Computed values

## Ac2MnO5 (Pnma)
r2SCAN+rVV10 results
mean atomic volume: 13.3 Å³ per atom

## B6HfO18Sr7 (R-3)
DFT (r2SCAN) results
incompressibility: 43 GPa

## Co2CuGe2 (Pmma)
DFT (r2SCAN) results
incompressibility: 175 GPa

## IrO5V (Pnma)
r2SCAN+U results
mass density: 5.01 g/cm^3
decomposition energy ΔEd (compound minus competing phases): 73 meV atom⁻¹